First-principles data

crystal & space group & case & theory & remark & result \\
\hline
Pt$_{5}$Rh$_{6}$Ta & Cmmm, orthorhombic & - & r2SCAN+SOC & doubtful: it includes the strain energy of another functional's geometry & formation energy from the elements -0.28 eV/atom \\
ordered Sn$_{0.1875}$Ge$_{0.6875}$Si$_{0.125}$ & P3m1, trigonal & neutral antisite Sn on the Ge sublattice (site 3 of 11), 48-atom cell, from the pure elements & WC & doubtful: it includes the strain energy of another functional's geometry & formation energy 0.15 eV \\
CrSCl & P3m1 & sheet, 2 layers & evGW0@r2SCAN & - & computed electronic band gap 3.30 eV \\
LaPdIn4 & Cmcm & (110) surface, 8.8 Å film & hybrid DFT (HSE06) & - & work function φ 3.58 eV \\
Ni$_{9}$VMg$_{2}$ & P4/mmm, tetragonal & substitutional Ta impurity at the vanadium site, 1 in 4 & r2SCAN+rVV10 & doubtful: the average over energy may be far from the value at the Fermi level itself, and can even change the other way & density of states within about 0.4 eV of the Fermi energy 0.656 states/eV per atom; near-E$_{F}$ spin polarization -49.90 % \\
Zn$_{2}$Sn$_{3}$CdO$_{6}$ & Cm, monoclinic & neutral interstitial O, 24-atom cell, from the pure elements & r2SCAN+rVV10 & - & formation energy -1.04 eV \\
ordered Hf$_{0.5}$Zr$_{0.5}$AsS & Imm2, orthorhombic & - & optB88-vdW & doubtful: it includes the strain energy of another functional's geometry & formation energy from the elements -1.36 eV/atom \\
SnInMg$_{2}$Sr & I4mm, tetragonal & (100)-oriented surface, 11.7 Å film & BEEF-vdW & doubtful: it includes the strain energy of another functional's geometry & surface energy per unit area 0.77 J m⁻² \\
Ni$_{2}$PdPtFe$_{2}$ & P4/mmm, tetragonal & (110)-oriented surface, 3.7 Å film & hybrid DFT (HSE06) & doubtful: it includes the strain energy of another functional's geometry & surface energy per unit area 1.74 J m⁻² \\
PbPdLa & P31m, trigonal & substitutional Sn impurity at the Pb site, 1 in 9 & PET-OMat-S (machine-learned potential) & - & energy of substitution -0.52 eV \\
AuRhNb & I4mm, tetragonal & (110)-oriented surface, 11.9 Å film & MGGAC & - & computed electronic band gap 0.00 eV \\
ZnIr$_{2}$Zr & Fm$\bar{3}$m, cubic & neutral Ir-site vacancy, 32-atom cell, from the pure elements & hybrid DFT (HSE06) & doubtful: it includes the strain energy of another functional's geometry & formation energy 1.98 eV \\
In$_{5}$SbP$_{2}$S$_{3}$ & Pmm2, orthorhombic & - & sX-LDA & - & computed electronic band gap 0.31 eV \\
ZrGeSeTe3 & Cmc21 & sheet, 2 layers & rVV10 & - & computed electronic band gap 0.66 eV \\
Pu3Ga & Pm-3m & - & DFT (PBEsol) & not the ground state & density of states within about 0.2 eV of the Fermi energy 3.125 states/eV per atom; Fermi velocity averaged over the Fermi surface 1.172 10⁵ m/s; near-E$_{F}$ spin polarization 73.69 %; largest on-site spin moment 4.985 μ_B \\
Zn$_{3}$La$_{2}$Ca & P4/mmm, tetragonal & neutral Zn-site vacancy (next to 8 La), 24-atom cell & r2SCAN+SOC & - & density of states within about 0.4 eV of the Fermi energy 0.834 states/eV per atom \\